Calculated properties

We ran LDA on parallel-stacked bilayer BN sliding from the Ab Bc to the Ab Ca configuration (out-of-plane pressure of 1 GPa, stacking labeled bottom to top, anions in uppercase) (remark: not checked against measurements) and found that its cell parameter a (kept at the isolated-layer value) is 2.489 angstrom, its change in the electrostatic potential jump, upper minus lower vacuum is -376.7 mV, its switchable 2D polarisation (half the magnitude of the change in vertical dipole per unit area) is 1.667 pC/m, its interlayer sliding barrier is 6.18 meV per unit cell, its sliding barrier per area ΔE/A is 1.152 meV/Å^2 and its peak interlayer shear stress τ_max is 399 MPa. When a 5-layer stack of MoS2 in AbA BcB CbC AcA CaC stacking (anion positions in capital letters, lowest atomic plane first) is calculated with rev-vdW-DF2 (remark: not checked against measurements), the cell parameter a (kept at the isolated-layer value) is 3.163 angstrom, the interlayer binding energy per interface is 22.72 meV/Å^2, the potential step ΔV (upper minus lower vacuum) is 0.0 mV and the out-of-plane 2D polarization (positive upward) is 0.000 pC/m. We ran LDA on the AbA BcB AbA polytype of 3-layer WSe2 (anion positions in capital letters, lowest atomic plane first) (remark: not checked against measurements) and found that its cell parameter a (kept at the isolated-layer value) is 3.252 angstrom, its potential step ΔV (upper minus lower vacuum) is 0.0 mV and its out-of-plane 2D polarization (positive upward) is 0.000 pC/m.